Simulation summary

- clean Ru(0001) surface, reaction Hf(NMe2)4 → C8H23HfN4* + H* (by C-H scission; Hf(NMe2)4 = tetrakis(dimethylamido)hafnium) at a full inhibitor layer of p-toluidine (bound by toluidine → C7H8N* + ½ H2; 1.9 per nm²), in-plane cell area 1.57 nm²: r2SCAN+rVV10 (remark: an unconfirmed saddle) Bader charge of the reacting C atom at the transition state 0.42 e, Bader charge of the reacting H atom at the transition state -0.20 e
- O-precovered W(110) (θ = 0.5 ML, threefold hollows, 2×1 structure), reaction Ru(EtCp)2 → C14H17Ru* + H* (by C-H scission, on the surface's metal atoms; Ru(EtCp)2 = bis(ethylcyclopentadienyl)ruthenium) at a full inhibitor layer of (dimethylamino)trimethylsilane (bound by SiMe3(NMe2) → SiC3H9* + C2H6N*; 1.2 per nm²), less one molecule per cell,, in-plane cell area 1.70 nm²: r2SCAN+rVV10 Bader charge of the reacting C atom at the transition state -0.39 e, Bader charge of the reacting H atom at the transition state -0.14 e